First-principles data

When electrons in Ba2CaB6O12 (space group R-3c) is calculated with r2SCAN + SOC, the maximum power factor divided by relaxation time at 300 K is 3.2 ×10¹⁰ W/(m K² s), the maximum power factor divided by relaxation time at 600 K is 8.7 ×10¹⁰ W/(m K² s) and the maximum power factor divided by relaxation time at 900 K is 14 ×10¹⁰ W/(m K² s).
When CuErSrS₃ (space group #63) is calculated with DFT-r2SCAN, the effective LO phonon energy ħω_LO is 31 meV.